Simulation summary

LaMgGeSi [#141] by r2SCAN, for the best-conducting or the mean polarisation (remark: above a zero of ε1 at 1.36 eV that is too damped to count) -> energy of the lowest plasmon for the best-conducting or the mean polarisation 14.36 eV
Hf<sub>5</sub>Sn<sub>3</sub> [#193] by r2SCAN+rVV10, for the best-conducting or the mean polarisation (remark: above a zero of ε1 at 1.07 eV that is too damped to count) -> energy of the lowest plasmon for the best-conducting or the mean polarisation 16.35 eV
Hf<sub>3</sub>AlC<sub>2</sub> MAX phase by r2SCAN+rVV10, for the best-conducting or the mean polarisation (remark: above a zero of ε1 at 1.66 eV that is too damped to count) -> energy of the lowest plasmon for the best-conducting or the mean polarisation 17.88 eV
TiPtZn<sub>2</sub> [#225], wavelength: 300, thickness: 10 by PBEsol, for the best-conducting or the mean polarisation (remark: above a zero of ε1 at 0.61 eV that is too damped to count) -> energy of the lowest plasmon for the best-conducting or the mean polarisation 14.99 eV
Ca<sub>5</sub>Au<sub>4</sub> [#14] by r2SCAN+rVV10, for the best-conducting or the mean polarisation (remark: above a zero of ε1 at 3.24 eV that is too damped to count) -> energy of the lowest plasmon for the best-conducting or the mean polarisation 9.03 eV
TiCuGeAs [#129] by r2SCAN, for the best-conducting or the mean polarisation (remark: above a zero of ε1 at 0.39 eV that is too damped to count) -> energy of the lowest plasmon for the best-conducting or the mean polarisation 18.70 eV
Ni [Fm-3m] by r2SCAN, for the best-conducting or the mean polarisation -> energy of the lowest plasmon for the best-conducting or the mean polarisation 5.11 eV
Fe<sub>4</sub>Ni<sub>3</sub> [#139] by r2SCAN, for the best-conducting or the mean polarisation (remark: above a zero of ε1 at 1.33 eV that is too damped to count) -> energy of the lowest plasmon for the best-conducting or the mean polarisation 11.93 eV
YCuSn<sub>2</sub> [#63] by r2SCAN, for the best-conducting or the mean polarisation -> energy of the lowest plasmon for the best-conducting or the mean polarisation 13.65 eV
Ti<sub>2</sub>Nb<sub>5</sub>Mo<sub>4</sub> [#139] by r2SCAN, for the best-conducting or the mean polarisation (remark: above a zero of ε1 at 3.36 eV that is too damped to count) -> energy of the lowest plasmon for the best-conducting or the mean polarisation 10.98 eV
ZrIr [#63] by r2SCAN, for the best-conducting or the mean polarisation (remark: above a zero of ε1 at 2.05 eV that is too damped to count) -> energy of the lowest plasmon for the best-conducting or the mean polarisation 13.60 eV
Hf<sub>5</sub>CuPb<sub>3</sub> [#193] by r2SCAN, for the best-conducting or the mean polarisation (remark: above a zero of ε1 at 1.43 eV that is too damped to count) -> energy of the lowest plasmon for the best-conducting or the mean polarisation 15.68 eV